Computed values

Ta6C (P-31m) / MACE-MPA-0 (machine-learned potential) / lowest ω_opt(Γ) (< 0 if imaginary): -27.22 cm⁻¹
hexagonal-diamond Ge (P63/mmc) / Tersoff (force field) / lowest ω_opt(Γ) (< 0 if imaginary): 110.9 cm⁻¹
Zr2Pt7 (C2/m) / EAM (force field) / lowest ω_opt(Γ) (< 0 if imaginary): 44.43 cm⁻¹
C7H4F2Se (P21/m) / rVV10 / lowest ω_opt(Γ) (< 0 if imaginary): 22.77 cm⁻¹